Computed values

At the r2SCAN+SOC level, Pd₂YGe₂ in I4/mmm shows a formation energy from the elements of -0.84 eV per atom.
At the LDA+SOC level, the (010) surface of PtSeTe in P21/m (7.8 Å film) shows an electron work function of 5.20 eV.
According to DFT (r2SCAN), manganese incorporated on the zinc sublattice (Mn_{Zn}) in IGZO in R3m (1 in every 4 substituted) has a computed energy gap between occupied and unoccupied states of 0.118 eV.
According to hybrid DFT (HSE06), a neutral mercury-on-sulfur antisite defect (Hg_{S}) (next to 1 Hg and 3 Mg) in ZnHg₂Mg₂S₅ in Cm (30 atoms/cell) has a mean outward NN displacement Δr around the defect of -0.007 Å and a maximum atomic displacement in the host lattice of 0.970 Å.